DFT results

[r2SCAN+rVV10] CuGaSiO4 in I212121, neutral Cu vacancy, 28-atom cell, from the pure elements (remark: doubtful: it includes the strain energy of another functional's geometry): formation enthalpy = -0.38 eV